Calculated properties

Crystal, Theory, Remark, Result
lone Ti adatom on stepped Co(0001) at the B step (triangular microfacet), transition-state theory on RPBE, "the same calculation in r2SCAN+rVV10 missed its lab check on barriers; the search for paths was incomplete; only a scale, as the barrier is under 3 kT", edge-diffusion jump rate per path along the base of the step at 250 °C 2.1e+11 s⁻¹; edge-diffusion jump rate per path along the base of the step at 400 °C 3.4e+11 s⁻¹
"single Mn atom adsorbed at an A-type, square-microfaceted step of Au(111)", transition-state theory on RPBE with r2SCAN+rVV10's prefactor, the same calculation in r2SCAN+rVV10 missed its lab check on barriers, edge-diffusion jump rate per path along the base of the step at 25 °C 19000 s⁻¹; edge-diffusion jump rate per path along the base of the step at 100 °C 900000 s⁻¹; edge-diffusion jump rate per path along the base of the step at 250 °C 7.4e+07 s⁻¹; edge-diffusion jump rate per path along the base of the step at 400 °C 8.5e+08 s⁻¹
a single Nb adatom at an A step (with a square microfacet) of Ir(111), transition-state theory on PBEsol with r2SCAN+rVV10's prefactor, the same calculation in r2SCAN+rVV10 missed its lab check on barriers, edge-diffusion jump rate per path along the base of the step at 25 °C 0.00027 s⁻¹; edge-diffusion jump rate per path along the base of the step at 100 °C 0.48 s⁻¹; edge-diffusion jump rate per path along the base of the step at 250 °C 2500 s⁻¹; edge-diffusion jump rate per path along the base of the step at 400 °C 280000 s⁻¹
a single In adatom at a B step (with a triangular microfacet) of Cu(111), transition-state theory on RPBE with r2SCAN+rVV10's prefactor, the same calculation in r2SCAN+rVV10 missed its lab check on barriers, edge-diffusion jump rate per path along the base of the step at 25 °C 1.8e+09 s⁻¹; edge-diffusion jump rate per path along the base of the step at 100 °C 7.2e+09 s⁻¹; edge-diffusion jump rate per path along the base of the step at 250 °C 3.4e+10 s⁻¹; edge-diffusion jump rate per path along the base of the step at 400 °C 8.1e+10 s⁻¹